Crystal & Space group & Case & Functional & Remark & Result \\
\hline
4H-SiC & - & F on the C site neighboring Al on the Si site & r2SCAN & - & E(0/2+) - E$_{VBM}$ 1.06 eV \\
Ag$_{2}$CdSiTe$_{2}$Se$_{2}$ & C2 & Fe on the Cd site & r2SCAN+rVV10 with HSE06 band edges & - & E(0/+) - E$_{VBM}$ 0.16 eV; E$_{CBM}$ - E(0/+) 1.17 eV \\
BaCa$_{5}$Te$_{6}$ & C2/m & Gd on the Ca site, site 4h at 0 0.16 0.5 & HSE06 & further charges may be stable; 4f levels left out & E(0/+) - E$_{VBM}$ 2.22 eV; E$_{CBM}$ - E(0/+) 0.04 eV \\
BiRuSe & P21/c & Sb on Se's site & HSE06 & - & E(-/0) - E$_{VBM}$ 0.00 eV; E$_{CBM}$ - E(-/0) 0.94 eV \\